First-principles data

- Ni8B7 [C2, monoclinic]: a learned potential, on a structure that the potential relaxed and DFT didn't volume by a learned potential, on a structure that it relaxed and DFT didn't 8.15 Å³ per atom, formation energy by a learned potential, on a structure that it relaxed and DFT didn't -0.180 eV per atom, energy above rivals by a learned potential, on a structure that it relaxed and DFT didn't 76 meV per atom